| Crystal | Symmetry | System | measured | Functional | Remark | Result |
|---|---|---|---|---|---|---|
| orthorhombic gallium aluminum antimonide Ga3AlSb4 | Amm2 | under uniaxial strain of -1.2% in the [001] direction | - | HSE06 | - | computed band gap 0.85 eV |
| monoclinic lithium calcium bromide Li2CaBr4 | C2/m | - | - | PET-OMat-S (machine-learned potential) | - | lowest zone-center optical phonon frequency (negative if imaginary) 23.74 1/cm |
| tetragonal beryllium zinc telluride BeZnTe2 | P-4m2 | under uniaxial strain of -1.6% in the [110] direction | - | PET-OMat-S (machine-learned potential) | - | cell volume per atom 25.9 Å^3/atom |
| InGaAlAs3 | P3m1 | - | - | PET-MAD-S 1.6+D3(BJ) (machine-learned potential) | - | polycrystalline shear modulus in the Voigt-Reuss-Hill approximation 34.49 GPa; Hill-averaged Young's modulus 87.63 GPa; elastic constant C11 114.2 GPa; elastic constant C12 40.90 GPa; elastic constant C13 32.60 GPa; elastic constant C33 131.9 GPa |
| monoclinic Au2InAlS2Se2 | C2 | - | - | HSE06 | - | average bond length from Au to its 2 closest atoms 2.377 Å |
| monoclinic zirconium titanium tin sulfide ZrTi2SnS8 | P2/m | biaxially strained by +0.75% in the (001) plane | - | r²SCAN+D3(BJ) | - | cell volume per atom 21.3 Å^3/atom |
| monoclinic InGaAl4P2Sb4 | Cm | - | - | PET-OMat-S (machine-learned potential) | - | cell volume per atom 27.7 Å^3/atom |
| CoPtF6 | R-3 | +1.6% biaxial strain in the (10-10) plane | - | PBEsol | - | lowest zone-center optical phonon frequency (negative if imaginary) 123.9 1/cm |
| zinc-blende ZnS | - | biaxially strained by -2% in the (110) plane | unstrained ZnS (sphalerite, F-43m): band gap = 3.6 eV (at Γ) | HSE06 | - | computed band gap 3.40 eV |
| tetragonal zirconium nickel boride ZrNi2B2 | I4/mmm | - | - | HSE12s | - | computed band gap 0.00 eV |
| orthorhombic TiWCoCu intermetallic | Pmmm | - | - | HISS | without LO-TO splitting | ω_max(Γ) 357 1/cm |
| cubic CaLiYIn intermetallic | F-43m | at the lattice parameters of CaLiScIn | - | HSE06 | - | lowest zone-center optical phonon frequency (negative if imaginary) 132.4 1/cm |
| orthorhombic Sr4SiGeO8 | F222 | - | - | rigid-ion Morse (force field) | - | cell volume per atom 16.2 Å^3/atom |
| hexagonal SrSi4O9 | P-6c2 | - | - | PBEsol | - | CBM effective mass 0.49 m₀ |
| orthorhombic K2Ca2I5Br | Amm2 | - | - | PBEsol | - | CBM effective mass 0.63 m₀ |
| Ga2PSb | R3m | +2.4% uniaxial strain along [0001], other dimensions held | - | BEEF-vdW | - | density of electronic states g(E) within roughly 0.2 eV on either side of the Fermi level 0.065 states/eV per atom; E_strained − E_unstrained 4.979 meV/atom; stress along the uniaxial loading direction (positive for tension) 2.667 GPa |